First-principles data

Within WC, AgY2 in P4/mmm is found to have a calculated bandgap energy of 0.0 eV. AlGaSe5 in I-4 was studied in LDA+SOC (remark: doubtful), where its average electron effective mass equals 0.20 m_0. wurtzite BP in P63mc (-0.8% uniaxial strain along [0001]) was studied in r²SCAN, where its energy relative to the unstrained structure equals 1.201 meV per atom and its σ (uniaxial, tension positive) equals -3.936 GPa. SrPtCu4 in P-6m2 was studied in HSE06 (remark: without LO-TO splitting), where its maximum zone-center phonon frequency (no LO-TO splitting) equals 220 cm^-1. NaMgAsO4 in I-4 was studied in HSE06, where its calculated direct band gap equals 5.967 eV. BaSrCa2O2Te2 in P3m1 was studied in PBEsol (remark: without LO-TO splitting), where its maximum zone-center phonon frequency (no LO-TO splitting) equals 543 cm^-1. P2SSe2 in R-3m was studied in rVV10, where its lowest q = 0 optical phonon frequency ν_opt (minus sign if imaginary) equals -89.63 cm^-1. AgCu8 in I4/mmm (+0.8% (001) biaxial strain) was studied in HSEsol, where its calculated bandgap energy equals 0.0 eV. Within MACE-MPA-0 (machine-learned potential), ordered WGe0.5Si0.5 in Fm-3m is found to have a lowest q = 0 optical phonon frequency ν_opt (minus sign if imaginary) of 63.51 cm^-1. YIn4As5 in I-4m2 was studied in PET-OMat-S (machine-learned potential), where its formation energy from the elements equals -0.4 eV per atom. Within PBEsol, VRhCoZn in I-4m2 (P = 20 GPa) is found to have a lowest q = 0 optical phonon frequency ν_opt (minus sign if imaginary) of 187.9 cm^-1. Within HSE06, MgCd2Zn4O7 in Cm (-1% (001) biaxial strain) is found to have a mean atomic volume of 11 Å³ per atom. open-framework elemental silicon (Si24) ([010]–[001] shear strain: +3.38%) was studied in r²SCAN, where its lowest q = 0 optical phonon frequency ν_opt (minus sign if imaginary) equals 59.00 cm^-1. Within PET-MAD-S 1.6+D3(BJ) (machine-learned potential), Ca3MgPSbI2 in Pm is found to have a formation energy from the elements of -1.5 eV per atom. K2Li2MgZnTe4 in Cm was studied in vdW-DF-C09, where its calculated bandgap energy equals 1.2 eV. GeCO2Cl in C2/m was studied in TPSSh, where its calculated bandgap energy equals 3.4 eV.